Calculations on the reaction ZrCl4 → ZrCl3* + Cl* at a full inhibitor layer of butanethiol (bound by BuSH → C4H9S* + ½ H2; 5.6 per nm²) on bare TiN(100) (1.78 nm² cell, gas at 10 Pa) with transition-state theory on rev-vdW-DF2//r2SCAN+rVV10 (remark: not checked against measurements; from a constrained structure, not a true saddle; other bonds change too; the inhibitors move aside, over an unknown barrier; the reference layer relaxed to a lower form; the top may be a constrained point on the way into the layer; with estimated vibrations) yield a log10 of the rate constant of the reaction from the adsorbed state in s⁻¹ (250 °C) of -17.7. Calculations on the reaction [C5H4N]* + HfCp(NMe2)3 → NMe2* + [C5H4N]Hf(C5H5)(NMe2)2* (HfCp(NMe2)3 = (cyclopentadienyl)tris(dimethylamido)hafnium) at a full inhibitor layer of pyridine (bound by pyridine → C5H4N* + ½ H2; 4.7 per nm²), less one molecule per cell, on clean (110) facet of W (supercell area 1.48 nm², p_gas = 10 Pa) with transition-state theory on rev-vdW-DF2//r2SCAN+rVV10 (remark: not checked against measurements; a structure isn't fully relaxed; from a constrained structure, not a true saddle; with estimated vibrations) yield a log10 of the rate constant of the reaction from the adsorbed state in s⁻¹ (250 °C) of -18.6. With transition-state theory on HSE06-D3(BJ)//r2SCAN+rVV10, we obtain for the reaction Ge2H6 → GeH3* + GeH3* on bare Ge(100), with buckled dimers (p(2×2)) (1.28 nm² cell, gas at 10 Pa) (remark: r2SCAN+rVV10 missed its lab check on sticking probabilities; a lower path may exist; with estimated vibrations) a log10 of the rate constant of the reaction from the adsorbed state in s⁻¹ (250 °C) of 4.4. With transition-state theory on HSE06-D3(BJ)//r2SCAN+rVV10, we obtain for the reaction [C2H5O]* + Ru(EtCp)2 → EtCp* + [C2H5O]Ru(EtCp) (Ru(EtCp)2 = bis(ethylcyclopentadienyl)ruthenium) at a full inhibitor layer of ethanol (bound by EtOH + OH* → C2H5O* + H2O; 5.4 per nm²), less one molecule per cell, on amorphous Al2O3 with 7.2 OH/nm² (supercell area 1.11 nm², p_gas = 10 Pa) (remark: not checked against measurements; a higher saddle may lie on the way; from a constrained structure, not a true saddle; one patch of a glass that a learned potential made; the products lie above the transition state; the slab has a lower form; with estimated vibrations) a log10 of the rate constant of the reaction from the adsorbed state in s⁻¹ (250 °C) of -31.7. With transition-state theory on optB88-vdW//r2SCAN+rVV10, we obtain for the reaction O-H* + Si3H8 → O-SiH2(SiH3)* + SiH4 on amorphous SiO2 with 4.1 OH/nm² (supercell area 1.45 nm², p_gas = 10 Pa) (remark: r2SCAN+rVV10 missed its lab check on sticking probabilities; one patch of a glass that a learned potential made; the slab has a lower form; with estimated vibrations) a log10 of the rate constant of the reaction from the adsorbed state in s⁻¹ (250 °C) of -5.9. Calculations on the reaction [C5H7O2]* + HfCp(OMe)3 → OMe* + [C5H7O2]Hf(C5H5)(OMe)2 (HfCp(OMe)3 = (cyclopentadienyl)trimethoxohafnium) at a full inhibitor layer of acetylacetone (enol) (bound by Hacac + NH2* → C5H7O2* + NH3; 3.4 per nm²), less one molecule per cell, on a-Si3N4 with 4.3 NH2/nm² and 4.3 NH/nm² (supercell area 1.16 nm², p_gas = 10 Pa) with transition-state theory on rev-vdW-DF2//r2SCAN+rVV10 (remark: not checked against measurements; an unconfirmed saddle; its edge-sharing tetrahedra may be unusually reactive; one patch of a glass that a learned potential made; the slab has a lower form; with estimated vibrations) yield a log10 of the rate constant of the reaction from the adsorbed state in s⁻¹ (250 °C) of -13.7. Calculations on the reaction O-[C4H12NSi]* + Hf(NMe2)4 → O-Hf(NMe2)3* + [C4H12NSi]NMe2* (Hf(NMe2)4 = tetrakis(dimethylamido)hafnium) at a full inhibitor layer of bis(dimethylamino)dimethylsilane (bound by SiMe2(NMe2)2 + H* → SiC4H12N* + C2H7N; 2.3 per nm²), less one molecule per cell, on hydroxylated m-ZrO2(-111), bridging OH coverage 4.5 nm⁻² (supercell area 1.33 nm², p_gas = 10 Pa) with transition-state theory on rev-vdW-DF2//r2SCAN+rVV10 (remark: not checked against measurements; an unconfirmed saddle; with estimated vibrations) yield a log10 of the rate constant of the reaction from the adsorbed state in s⁻¹ (250 °C) of -21.2. Calculations on the reaction HfCp2Me2 → Hf(C5H5)2Me* + Me* (HfCp2Me2 = bis(cyclopentadienyl)dimethylhafnium) on amorphous TiO2 with 4.1 OH/nm² (supercell area 1.46 nm², p_gas = 10 Pa) with transition-state theory on optB88-vdW//r2SCAN+rVV10 (remark: r2SCAN+rVV10 missed its lab check on sticking probabilities; a lower path may exist; one patch of a glass that a learned potential made; with estimated vibrations) yield a log10 of the rate constant of the reaction from the adsorbed state in s⁻¹ (250 °C) of 4.5. With transition-state theory on HSE06-D3(BJ)//r2SCAN+rVV10, we obtain for the reaction O-H* + HfCpCl3 → O-HfCl3* + CpH (HfCpCl3 = trichloro(cyclopentadienyl)hafnium) on amorphous MoO3 with 4.1 × 10¹⁴ OH/cm² (model of Mo native oxide) (supercell area 1.46 nm², p_gas = 10 Pa) (remark: r2SCAN+rVV10 missed its lab check on sticking probabilities; one patch of a glass that a learned potential made; with estimated vibrations) a log10 of the rate constant of the reaction from the adsorbed state in s⁻¹ (250 °C) of -0.1. Calculations on the reaction Hf(NMe2)4 → Hf(NMe2)3* + NMe2* (Hf(NMe2)4 = tetrakis(dimethylamido)hafnium) at a full inhibitor layer of 1,2,4-triazole (bound by triazole → C2H3N3*; 3.8 per nm²) on clean (0001) facet of Ru (supercell area 1.57 nm², p_gas = 10 Pa) with transition-state theory on optB88-vdW//r2SCAN+rVV10 (remark: not checked against measurements; an unconfirmed saddle; the inhibitors move aside, over an unknown barrier; with estimated vibrations) yield a log10 of the rate constant of the reaction from the adsorbed state in s⁻¹ (250 °C) of -4.2. Calculations on the reaction Hf(NMe2)4 → HfC8H24N4(H)* (in which the surface's O-H bond parts, with what it took from the surface in brackets; Hf(NMe2)4 = tetrakis(dimethylamido)hafnium) on amorphous HfO2 with 6.7 OH/nm² (supercell area 1.19 nm², p_gas = 10 Pa) with transition-state theory on optB88-vdW//r2SCAN+rVV10 (remark: r2SCAN+rVV10 missed its lab check on sticking probabilities; from a constrained structure, not a true saddle; includes a rearrangement of the surface; one patch of a glass that a learned potential made; with estimated vibrations) yield a log10 of the rate constant of the reaction from the adsorbed state in s⁻¹ (250 °C) of 12.7. With transition-state theory on rev-vdW-DF2//r2SCAN+rVV10, we obtain for the reaction [C4H9S]* + SiH2(NEt2)2 → NEt2* + [C4H9S]SiH2(NEt2) (SiH2(NEt2)2 = bis(diethylamino)silane) at a full inhibitor layer of butanethiol (bound by BuSH → C4H9S* + ½ H2; 5.9 per nm²), less one molecule per cell, on clean (110) facet of Mo (supercell area 1.54 nm², p_gas = 10 Pa) (remark: not checked against measurements; from a constrained structure, not a true saddle; with estimated vibrations) a log10 of the rate constant of the reaction from the adsorbed state in s⁻¹ (250 °C) of -36.3. With transition-state theory on optB88-vdW//r2SCAN+rVV10, we obtain for the reaction [C2H5O]* + RuCp2 → C5H5* + [C2H5O]Ru(C5H5) (RuCp2 = bis(cyclopentadienyl)ruthenium) at a full inhibitor layer of ethanol (bound by EtOH → C2H5O* + ½ H2; 4.7 per nm²) on clean (111) facet of Cu (supercell area 1.48 nm², p_gas = 10 Pa) (remark: not checked against measurements; a lower path may exist; an inhibitor lifts off the surface, over an unknown barrier; from a constrained structure, not a true saddle; the true top may be higher; with estimated vibrations) a log10 of the rate constant of the reaction from the adsorbed state in s⁻¹ (250 °C) of -13.8. With transition-state theory on rev-vdW-DF2//r2SCAN+rVV10, we obtain for the reaction AsH3 → AsH2* + H* (opening one of the surface's Si-Si bonds) on Si(100)-(2×1), with one Cl on each dimer atom (1.18 nm² cell, gas at 10 Pa) (remark: this method missed its lab check on sticking probabilities; with estimated vibrations) a log10 of the rate constant of the reaction from the adsorbed state in s⁻¹ (250 °C) of -7.5. Calculations on the reaction C3H9Si* + H2O → C3H10OSi + H* at a full inhibitor layer of (dimethylamino)trimethylsilane (bound by SiMe3(NMe2) + H* → SiC3H9* + C2H7N; 2.8 per nm²) on native copper oxide modeled as Cu2O(100) with 5.6 bridging OH nm⁻² (supercell area 1.43 nm², p_gas = 10 Pa) with transition-state theory on rev-vdW-DF2//r2SCAN+rVV10 (remark: r2SCAN+rVV10 missed its lab check on layers' densities and losses; with estimated vibrations) yield a log10 of the rate constant of the reaction from the adsorbed state in s⁻¹ (250 °C) of 2.9. Calculations on the reaction [C2H3O2]H* + Ru(EtCp)2 → [C2H3O2]Ru(EtCp)* + EtCpH (Ru(EtCp)2 = bis(ethylcyclopentadienyl)ruthenium) at a full inhibitor layer of acetic acid (bound by AcOH + OH* → C2H3O2* + H2O; 3.9 per nm²), less one molecule per cell, on amorphous Ta2O5 with 4.7 OH/nm² (supercell area 1.27 nm², p_gas = 10 Pa) with transition-state theory on optB88-vdW//r2SCAN+rVV10 (remark: not checked against measurements; from a constrained structure, not a true saddle; one patch of a glass that a learned potential made; the slab has a lower form; with estimated vibrations) yield a log10 of the rate constant of the reaction from the adsorbed state in s⁻¹ (250 °C) of -10.1. Calculations on the reaction N-H* + HfCp2Me2 → N-Hf(C5H5)Me2* + CpH (HfCp2Me2 = bis(cyclopentadienyl)dimethylhafnium) on AlN(0001) with 3/4 ML NH2 and 1/4 ML NH3 on the top-layer Al atoms (supercell area 1.00 nm², p_gas = 10 Pa) with transition-state theory on rev-vdW-DF2//r2SCAN+rVV10 (remark: this method missed its lab check on sticking probabilities; crowded by its periodic images; the polar slab has an unscreened field) yield a log10 of the rate constant of the reaction from the adsorbed state in s⁻¹ (250 °C) of -12.4. With transition-state theory on ωB97M-V//r2SCAN+rVV10, we obtain for the reaction MoO2Br2 → MoO2Br* + Br* on amorphous WO3 with 4.1 OH per nm² (a model of tungsten's native oxide) (1.46 nm² cell, gas at 10 Pa) (remark: r2SCAN+rVV10 missed its lab check on sticking probabilities; a lower path may exist; a structure isn't fully relaxed; one patch of a glass that a learned potential made; the saddle may be that of another motion; with estimated vibrations) a log10 of the rate constant of the reaction from the adsorbed state in s⁻¹ (250 °C) of 8.7.